| compound | symmetry | functional | formation energy [eV atom⁻¹] |
|---|---|---|---|
| KMgPO4 | Pna21 | r2SCAN+rVV10 | -2.74 |